DFT results

- Al11MgRu [C2/m]: r²SCAN magnitude of the Ru quadrupole coupling constant 10.7 MHz, highest Ru NQR frequency 3.13 MHz
- SrCaAuSi3 [Fmmm]: r²SCAN magnitude of the Ca quadrupole coupling constant 0.476 MHz, highest Ca NQR frequency 0.091 MHz